DFT results

r²SCAN+rVV10 gives the reaction Hf(MeCp)2Me(OMe) → C14H19HfO* + H* (by C-H scission; Hf(MeCp)2Me(OMe) = methoxo(methyl)bis(methylcyclopentadienyl)hafnium) at a full inhibitor layer of acetylacetone (enol) (bound by Hacac → C5H7O2* + ½ H2; 2.5 per nm²) on bare Ru(0001) (1.57 nm² cell) a transition-state Bader charge of the reacting Ru atom of 0.09 e, a transition-state Bader charge of the reacting C atom of 0.40 e and a transition-state Bader charge of the reacting H atom of -0.10 e.